Simulation summary

antifluorite Mg2Si, Se incorporated on the Si sublattice, sublattice concentration 1/16; SCAN (remark: doubtful: it includes the strain energy of another functional's geometry); substitution energy -0.87 eV
CrAsO4 (Pnma), Pb substituting for Cr, 1 in 8; OFR2; net spin moment of the cell 20 μB; largest spin moment on one atom 2.824 μB